First-principles data

PdAu3Sn6 in P3m1 by optPBE-vdW -> density of states within about 0.2 eV of the Fermi energy 0.433 states/eV per atom
MnNb2Ta2 in I4/mmm, neutral niobium vacancy, 25-atom supercell, elemental reference states by PET-OMat-S (machine-learned potential) -> formation enthalpy 2.6 eV
Y3Si2 in P4/mbm, aluminum-for-silicon substitution, x_Al = 12.5% by HSE06 -> density of states within about 0.4 eV of the Fermi energy 0.609 states/eV per atom
Sr4Mg2BiP3 in Cm by PBEsol -> incompressibility 43 GPa
PtIrMo6 in Pm-3 by r2SCAN -> density of states within about 0.4 eV of the Fermi energy 1.047 states/eV per atom
TiBi2CaO6 in R3 by HSE06 -> lattice parameter along the a axis 5.782 Å, c-axis lattice parameter 14.67 Å
Hf3NbCN2 in Imm2, (010) surface, 4.5 Å film by GAM -> theoretical electronic band gap 0.0 eV
InPd in C2/m, lead-for-indium substitution (next to 5 In and 6 Pd), site fraction 1/15 by GAM -> density of states within about 0.4 eV of the Fermi energy 0.376 states/eV per atom
AlFe3Y2(10-10) in P6_3/mmc, 4.5 Å thin film by PBEsol -> net magnetization 0.9 μB/atom
SnHf2Pb3O9 in P3m1, neutral hafnium vacancy (site 1 of 2), 30-atom simulation cell by SCAN+rVV10 (remark: doubtful: the moment doesn't fit the electron count, so bands are partly filled on this k-mesh) -> total spin magnetic moment of the cell 3.132 μB, largest single-site spin moment (m_max) 0.879 μB
Pt3Co, slab model of the (111) surface, about 11 Å thick, with iron in place of the outermost cobalt by LDA -> net magnetization 0.8 μB/atom
NiPdGe in P4/nmm, manganese-for-nickel substitution, site fraction 1/8 by HISS -> density of states within about 0.4 eV of the Fermi energy 0.230 states/eV per atom, spin polarization P close to the Fermi level -27.29 %, total spin magnetic moment of the cell 3.274 μB, largest single-site spin moment (m_max) 4.066 μB
Cd3Cs3SCl5Br3 in Cm, distant dopant pair by LDA -> theoretical largest energy gap near the Fermi level 0.897 eV, theoretical HOMO-LUMO gap 0.897 eV
SnGaAg2Sr in Imm2, neutral silver on the gallium site, 25-atom simulation cell by HSE06 -> density of states within about 0.4 eV of the Fermi energy 0.349 states/eV per atom
MoTaN in P4/nmm, iron-for-molybdenum substitution, site fraction 1/8 by HSE06 (remark: doubtful) -> energy of substitution 1.0 eV
Ta5Mo4 in I4/mmm, (101) surface, 12.1 Å film by MGGAC -> work function Φ 3.9 eV
Fe2MgO4 in P2/m, manganese-for-iron substitution, site fraction 1/8 by r2SCAN -> total spin magnetic moment of the cell 1 μB, largest single-site spin moment (m_max) 3.791 μB
LiHAlPO5 in P-1, silicon-for-aluminum substitution (site 1 of 2), site fraction 1/4 by PBEsol -> total spin magnetic moment of the cell 0.944 μB, largest single-site spin moment (m_max) 0.283 μB
RhMoNbTa in F-43m, iridium-for-rhodium substitution, site fraction 1/8 by LDA (remark: doubtful: it includes the strain energy of another functional's geometry) -> energy of substitution -0.3 eV
CoPSe in Pbca by SOGGA -> mean atomic volume 14 Å³/atom
Ni4PtCo4 in I4/mmm, neutral nickel vacancy, 27-atom supercell, elemental reference states by r2SCAN+rVV10 (remark: doubtful: it includes the strain energy of another functional's geometry) -> formation enthalpy 1.8 eV
Ni2Si in I4/mmm by r2SCAN+rVV10 -> theoretical electronic band gap 0.0 eV; vs observed: Ni2Si (Pnma): band gap 0 eV (metallic, no gap)
BiSnAg8Ba4As6 in I-42m by optPBE-vdW (remark: doubtful: it includes the strain energy of another functional's geometry) -> alloy formation enthalpy from the P-4m2 parent compounds Ba2Ag4BiAs3 and Ba2Ag4SnAs3 2.110 meV per atom
CuPtLa2Mg4 in Amm2 by OFR2 -> density of states within about 0.4 eV of the Fermi energy 0.585 states/eV per atom